ScSbO4 [Cmmm, No. 65]; r2SCAN, quasi-harmonic to first order; mean Grüneisen parameter at 300 K by r2SCAN: 0.88; thermal pressure coefficient at 300 K by r2SCAN: 2.24 MPa/K; thermal expansion along a at 300 K by r2SCAN: 6.2 10⁻⁶/K; thermal expansion along b at 300 K by r2SCAN: 0.5 10⁻⁶/K; thermal expansion along c at 300 K by r2SCAN: 5.7 10⁻⁶/K